tetragonal ordered CdS0.5Se0.5 (space group No. 115), under biaxial strain of +4.5% in the (001) plane by PET-OMat-S (machine-learned potential) => volume per atom 28.6 Å³ per atom
monoclinic iridium cobalt silicide IrCo3Si4 (space group No. 6) by PBEsol => enthalpy of formation -0.65 eV/atom
Pd3Cu3Sn2 (space group R-3m) by PET-OMat-S (machine-learned potential) => enthalpy of formation -0.23 eV/atom
CsCl-type AlRu by PET-MAD-S 1.6 (machine-learned potential) (remark: without LO-TO splitting) => top zone-centre optical mode 320 cm-1
Y2GeSiO7 (space group Cm) by MACE-MPA-0 (machine-learned potential) => volume per atom 14.0 Å³ per atom
calcite-type AlBO3 (space group No. 167) by WC => calculated band gap Eg 5.82 eV
tetragonal tungsten selenide WSe3 (space group No. 130), -1.5% biaxial strain parallel to (001), zero out-of-plane strain by HSE06@PBE => calculated smallest direct gap 0.740 eV
BN, sheet by HSEsol => calculated band gap Eg 5.76 eV
rhombohedral lead zirconium tin oxide Pb2ZrSnO6 (space group No. 160), under biaxial strain of -1.6% in the (0001) plane by LDA => hole conductivity effective mass (directional harmonic mean) 0.789 mₑ, mean in-plane normal stress in the tension-positive convention -4.670 GPa
Ti4S4SeTe3 (space group Pm), on the lattice of Mo4S4SeTe3 by r2SCAN+D3(BJ) => average nearest-neighbor distance 2.471 Å, average distance from the Ti site to its 6 nearest neighbors 2.547 Å
proustite (Ag3AsS3), -1.5% axial strain in the [0001] direction by LDA => hole conductivity effective mass (directional harmonic mean) 0.463 mₑ
cubic iron oxide FeO (space group No. 225), under biaxial strain of +1.6% in the (111) plane by MACE-MPA-0 (machine-learned potential) => strain energy Es 4.709 meV per atom, mean in-plane normal stress in the tension-positive convention 4.370 GPa
CuInAsCl (space group I212121), +2% biaxial strain in the (100) plane, other dimensions held by PBEsol => average nearest-neighbor distance 2.434 Å, shortest bond length from Cu to its first coordination sphere 2.339 Å, maximum distance from Cu to its first-shell neighbors 2.468 Å
hexagonal Nb-Cu compound NbCu (space group No. 194) by PBE => average band velocity magnitude at EF 2.631 10⁵ m/s, Hill-averaged shear modulus GH 27.54 GPa, Young's modulus (Voigt–Reuss–Hill average) 77.84 GPa, elastic stiffness coefficient c11 171.8 GPa, elastic stiffness coefficient c12 155.0 GPa, elastic stiffness coefficient c13 119.5 GPa
cubic Co-Fe compound CoFe (space group No. 221) by PBE => DOS near EF (about ±0.2 eV) 0.597 states/eV per atom, average band velocity magnitude at EF 4.475 10⁵ m/s, spin polarization near the Fermi level -49.57 %, largest local magnetic moment (spin contribution) 2.925 Bohr magnetons; vs measured: ordered moment 2.9 μB (for Fe)
tetragonal GeW2 (space group No. 139) by PBE => volume per atom 15.6 Å³ per atom